Simulation summary

Cu4MgNb (F-43m) by PET-OMAD-S (machine-learned potential) -> volume 13.4 Å³/atom
CGd2N2O2 (P-3m1) by r²SCAN -> formation energy -2.33 eV/atom